We ran ωB97M-V//r²SCAN+rVV10 on isopropoxodimethylaluminium adsorbed on a full inhibitor layer of acetylacetone (enol) (bound by Hacac + OH* → C5H7O2* + H2O; 3.6 per nm²), less one molecule per cell, on amorphous Al2O3 surface with an OH density of 7.2 nm⁻² (1.11 nm² cell) (remark: not checked against measurements; a better pose may have been missed; one patch of a glass that a learned potential made; the slab has a lower form) and found that its energy change on adsorption of the intact molecule (negative if bound) is -1.58 eV.